Computed values

## N vacancy near the interface of a SiO2 layer on top of Si3N4, z = 1.1 Å into a-Si3N4 (z = 0 at interface 2), bonding neighbors: 3 Si
DFT-HSE06 results
remark: one site in one model; the defect moves or rebonds away from this site; this method missed its lab check
vertical level above valence band of amorphous Si3N4 (charge 0 to -1): 3.87 eV
relaxation energy after the vertical transition (charge 0 to -1): 1.19 eV
vertical level above valence band of amorphous Si3N4 (charge -1 to 0): 1.40 eV
relaxation energy after the vertical transition (charge -1 to 0): 1.28 eV
mass-weighted displacement ΔQ between the charge states (0/-1): 2.7 amu^½ Å